La1 O6 Ti2 Y1 (P4/mmm); MACE-MPA-0 (machine-learned potential) (remark: without LO-TO splitting); ω_max(Γ) 638 cm-1
Co1 Ir1 Nb2 Pd8 (P-4m2); SevenNet-l3i5 (machine-learned potential) (remark: without LO-TO splitting); ω_max(Γ) 421 cm-1
In1 Ti1 Zn1 (P63/mmc); HSE12s (remark: without LO-TO splitting); ω_max(Γ) 220 cm-1
Au3 Cs1 Rb2 Sb2 (R-3m); WC (remark: without LO-TO splitting); ω_max(Γ) 190 cm-1